First-principles data

Compound  Space group  Functional  Remark  Result
Li2PbO2  C2/c  HSE03  -  calculated band gap Eg 3.19 eV
Hg4As  R-3m  PET-OMat-S (machine-learned potential)  doubtful: it relaxed to a cell whose proportions differ from the given one's by over 8%; without LO-TO splitting  highest-frequency Γ mode without LO–TO splitting 77 cm^-1
SnSi4C5  I-4m2  PBE  -  B0 192 GPa
Al2PAs  R3m  GW (G₀W₀@PBE)  -  calculated smallest valence-to-conduction band gap at the same k-point 2.989 eV